Simulation summary

LAK on r²SCAN geometries gives an O atom (bonded to 1 In and 2 Ga; to 2 In and 2 Ga without the defect; 2.78 Å from the defect) at interstitial H (charge -1; as a hydroxyl; nearest metals Zn at 2.3 Å, Ga at 2.4 Å, Zn at 2.6 Å, Ga at 2.7 Å and Zn at 2.7 Å) in amorphous InGaZnO4 (remark: such values missed their lab check; a learned potential made the glass; the structure isn't a minimum in HSE06; it may ionize in a larger cell; metals trap two of the electrons, and in HSE06 such forms are almost never as stable as charge +1; includes a lasting rearrangement of the glass) a quadrupole coupling C_Q of ¹⁷O of 3.82 MHz.

HSE06 on r²SCAN geometries predicts that an O atom (bonded to 3 In and 1 Zn; 3.53 Å from the defect) at interstitial H (charge -1; as a hydroxyl; nearest metals In at 2.2 Å, Zn at 2.4 Å, Zn at 2.5 Å, In at 2.5 Å and In at 2.9 Å) in amorphous In-Ga-Zn oxide (In:Ga:Zn = 5:1:6) (remark: such values missed their lab check; a learned potential made the glass; metals trap two of the electrons, and in HSE06 such forms are almost never as stable as charge +1; includes a lasting rearrangement of the glass) has a quadrupole coupling C_Q of ¹⁷O of 3.31 MHz.

LAK on r²SCAN geometries predicts that an O atom (bonded to 2 In and 1 Zn; to 2 In and 2 Zn without the defect; 2.81 Å from the defect) at an O vacancy (charge +2; the missing O was bonded to 1 In, 1 Ga and 2 Zn; nearest metals Zn at 2.4 Å, In at 2.4 Å, Zn at 2.6 Å, Ga at 2.8 Å and Ga at 3.6 Å) in a-In–Ga–Zn–O with cation ratio In:Ga:Zn = 1:1:2 (remark: such values missed their lab check; a learned potential made the glass; includes a lasting rearrangement of the glass) has a quadrupole coupling C_Q of ¹⁷O of 4.33 MHz.

DFT (r2SCAN) gives an O atom (bonded to 2 In and 2 Zn; 3.45 Å from the defect) at interstitial H (charge -1; as a hydroxyl; nearest metals Zn at 2.6 Å, In at 2.7 Å, In at 2.8 Å, Zn at 2.9 Å and Zn at 2.9 Å) in amorphous In-Zn oxide (In:Zn = 1:3) (remark: such values missed their lab check; a learned potential made the glass; it may ionize in a larger cell; metals trap two of the electrons, and in HSE06 such forms are almost never as stable as charge +1) a quadrupole coupling C_Q of ¹⁷O of 2.10 MHz and a field-gradient asymmetry η of 0.75.

DFT (r2SCAN) predicts that an O atom (bonded to 4 In; 2.73 Å from the defect) at an O vacancy (charge 0; the missing O was bonded to 3 In; nearest metals In at 1.4 Å, In at 2.1 Å, In at 2.4 Å, In at 3.3 Å and In at 3.3 Å) in amorphous ternary oxide containing indium and zinc in a mole ratio of 2 to 1 (remark: such values missed their lab check; a learned potential made the glass) has a quadrupole coupling C_Q of ¹⁷O of -3.38 MHz and a field-gradient asymmetry η of 0.50.

DFT (r2SCAN) predicts that an O atom (bonded to 1 In, 1 Ga and 2 Zn; 3.62 Å from the defect) at an O vacancy holding one H (charge -1; as H on metal; the missing O was bonded to 2 Ga and 1 Zn; nearest metals Ga at 1.8 Å, Zn at 2.0 Å, Ga at 2.4 Å, Zn at 2.5 Å and Zn at 3.1 Å) in a-In–Ga–Zn–O with cation ratio In:Ga:Zn = 1:3:6 (remark: such values missed their lab check; a learned potential made the glass; it may ionize in a larger cell; metals trap two of the electrons, and in HSE06 such forms are almost never as stable as charge +1) has a quadrupole coupling C_Q of ¹⁷O of -2.84 MHz and a field-gradient asymmetry η of 0.81.

HSE06 on r²SCAN geometries gives an O atom (bonded to 1 Ga and 3 Zn at 1.84 to 2.09 Å) in amorphous Ga-Zn oxide (Ga:Zn = 1:2) (defect-free, quenched sample 1) (remark: such values missed their lab check; a learned potential made the glass; the sign means little, as η is near 1) a quadrupole coupling C_Q of ¹⁷O of -2.87 MHz.

DFT (r2SCAN) gives an O atom (bonded to 3 In and 1 Ga at 1.85 to 2.57 Å) in amorphous ternary oxide containing indium and gallium in a mole ratio of 3 to 1 (defect-free, quenched sample 4) (remark: such values missed their lab check; a learned potential made the glass) a quadrupole coupling C_Q of ¹⁷O of 2.47 MHz and a field-gradient asymmetry η of 0.74.